First-principles data

formula  symmetry  case  theory  result
Ti₃Ta₂NbRu₆  No. 99  -  r2SCAN  cell parameter a 4.392 Å; c 9.371 Å
FeNiSe4  C2/m  Mn substituting for Ni, 1 in 6  r²SCAN+rVV10  cell parameter a 12.17 Å; length of lattice vector b 3.531 Å; c 6.147 Å; average of the 6 shortest interatomic distances from the doping site 2.465 Å; relative change in mean atomic volume 1.918 %
Cs₂Mo₃As₃  No. 187  Si_As (site 2 of 2), 1-in-12 replacement  r2SCAN  cell parameter a 10.86 Å; c 4.454 Å; average of the 4 shortest interatomic distances from the doping site 2.568 Å; relative change in mean atomic volume 0.241 %
2H-vanadium(IV) sulfide  -  -  r²SCAN+D3(BJ)  cell parameter a 3.167 Å; c 12.03 Å